Computed values

At the r2SCAN-D4//ωB97X-D3(BJ) level, the gas-phase DI channel e⁻ + COBr → 2e⁻ + CBr⁺ + O (remark: not checked against measurements) shows an E_th (thermochemical, 0 K) of 16.60 eV. According to CCSD(T)//ωB97X-D3(BJ), gaseous AlH2(iBu) (name: dihydrido(isobutyl)aluminium) has a vertical IP of 9.78 eV and an IE_ad of 8.72 eV. At the DD-RSH-CAM level, a P-on-Sc substitution in cubic Sc2O3 (Ia-3, no. 206) (at the 8a Wyckoff position with 6 O nearest neighbours, average distance 2.12 Å) shows a minimum P–O interatomic distance in charge state +2 of 1.75 Å, a P dopant offset from the lattice site at q = +2 of 0.00 Å, a minimum P–O interatomic distance in charge state 0 of 1.64 Å and a P dopant offset from the lattice site at q = 0 of 0.50 Å. At the ωB97M-V//ωB97X-D3(BJ) level, the gas-phase dissociation Ru(MeCp)(NH2)⁻ → Ru(MeCp) + NH2⁻ (remark: not checked against measurements) shows a reaction energy for dissociation at 0 K of 3.46 eV.